DFT results

With optB88-vdW//r2SCAN+rVV10, we obtain for the reaction O-H* + Mo(C6H6)2 → O-Mo(C6H6)(C6H6·H)* at a full inhibitor layer of acetic acid (bound by AcOH + OH* → C2H3O2* + H2O; 3.4 per nm²), less one molecule per cell, on amorphous SiO2 with 4.1 OH/nm² (surface cell area 1.45 nm²) (remark: not checked against measurements; a spectator ligand has slipped on or left its metal; a structure isn't fully relaxed; one patch of a glass that a learned potential made; the slab has a lower form) a ΔE_r for forming the adsorbed products from the non-interacting reactants of 0.01 eV. With r2SCAN+rVV10, we obtain for a 2-atom Bi cluster on graphene (lowest flat-lying form) a shortest intracluster Bi–Bi distance of 2.66 Å, a minimum distance to surface C atoms of 3.75 Å, a Bader net charge on the supported cluster (positive = electron-deficient) of 0.04 e, a m_s of the cluster (Hirshfeld, net) of 0.0 μB and an adhesion energy of the cluster to the support, without cluster relaxation energy (positive = attractive) of 0.35 eV. With ωB97M-V without VV10//ωB97X-D3(BJ), we obtain for gaseous SbCl2 (name: antimony dichloride) a μ of 2.51 D. With ωB97M-V/SMD//B3LYP-D4, we obtain for the second transition state in the aqueous oxidation of the Si-Si bond of Si(OH)3-SiH3 (a cluster model of silicon) by H2O2 (2 further explicit waters, etchant at 1 mol/L, multistep oxidation; at this point: H transfer) a Si–Si(leaving group) Wiberg bond index of 0.84, an IAO charge on the central Si atom of 1.53 e and an IAO atomic charge on the departing Si atom of 0.28 e. Calculations on the gas-phase dissociation pyrazine⁺ → C4H3N2⁺ (SMILES [c]1cnccn1) + H with ωB97M-V//ωB97X-D3(BJ) (remark: not checked against measurements) yield a dissociation energy D_0 of 3.29 eV. Calculations on an O vacancy in amorphous In-Ga-Zn oxide (In:Ga:Zn = 2:1:3) (162-atom sample no. 5, Fermi level at the conduction band minimum, against ½O2) with DFT-r2SCAN (remark: a learned potential made the glass; not checked against measurements) yield an E_f + E_m (lowest formation energy, long-range migration barrier), q = +2 of 2.95 eV. Calculations on the reaction SiHCl(g) → SiHCl* (addition to dangling bonds; the Si atom bridges the two sites) at neighbouring atoms of two dimers in one row (bare Si and bare Si) on clean Si(001)-2×1 (2.36 nm² cell) with RPBE//r2SCAN+rVV10 (remark: not checked against measurements; a state with two lone dangling bonds may have a lower, spin-polarized form) yield an energy of the product relative to the separated reactants of -2.33 eV. Calculations on the aqueous cleavage of the Si-O bond of Si(OH)3-OCH3 (a cluster model of deposited SiO2) by HF2⁻ (3 further explicit waters, etchant at 1 mol/L, an alternative to the lowest path found, associative path) with LC-ωPBE-D3(BJ)/SMD//B3LYP-D4 (remark: this method missed its lab check) yield a ΔG‡(25 °C, largest rise from reactants or any earlier minimum) of 65.5 kJ/mol. With DFT-r2SCAN, we obtain for an O atom (bonded to 1 In and 2 Ga; to 2 In and 2 Ga without the defect; 2.78 Å from the defect) at interstitial H (charge -1; as a hydroxyl; nearest metals Zn at 2.3 Å, Ga at 2.4 Å, Zn at 2.6 Å, Ga at 2.7 Å and Zn at 2.7 Å) in glassy InGaZnO4 (remark: not checked against measurements; a learned potential made the glass; the structure isn't a minimum in HSE06; it may ionize in a larger cell; metals trap two of the electrons, and in HSE06 such forms are almost never as stable as charge +1; includes a lasting rearrangement of the glass; without the cell's charged background, about 0.2 eV higher per unit of positive charge; with the core hole its sign may differ) an O 1s binding energy shift in the initial-state approximation, relative to the O mean in the pristine film of -0.19 eV and an initial-state ΔBE(O 1s) vs. the same atom without the defect of -0.09 eV. With r2SCAN+rVV10, we obtain for a surface O atom (bonded to 2 Zr, and to Zr of the adsorbate; 0.4 Å below the adsorbate-free surface's top heavy atom) beside the adsorbed product of the step (O)2Zr(NMe2)2* + H2O → (O)2Zr(NMe2)(OH)* + HNMe2 (earlier: Zr(NMe2)4 binds at O-H and loses NMe2 as HNMe2, then the grafted group loses NMe2 as HNMe2 to another O-H) on hydroxylated monoclinic ZrO2 (-111) facet with 4.5 μ-OH groups per nm² (θ = 0.75 nm⁻²) (remark: the product may have lower forms) a shortest O–Zr bond of 2.03 Å, a d_max(O–Zr) of 2.23 Å and a distance from surface O to the bonded Zr atom of the adsorbate of 2.05 Å. Calculations on the reaction HCl* → Cl* + H* on Mo/N-terminated β-Mo2N(001) with harmonic transition-state theory on rev-vdW-DF2 (remark: this method missed its lab check on barriers) yield a log10 k_fwd (s⁻¹) at 200 °C of 11.6, a log10 k_fwd (s⁻¹) at 300 °C of 11.6, a log10 k_fwd (s⁻¹) at 400 °C of 11.6, a log10 k_b (s⁻¹ per site, unit coverages) at 300 °C of -5.2 and a common logarithm of the reaction probability per molecule striking the surface from the gas at 300 °C of 0.0. With optB88-vdW//rev-vdW-DF2, we obtain for SiClCH3* on Mo(110) (remark: the same calculation in rev-vdW-DF2 missed its lab check; some starts fell apart, so it may be short-lived) a ΔE_form (ref. CH4(g), SiH4(g), HCl(g), H2(g)) of -1.78 eV.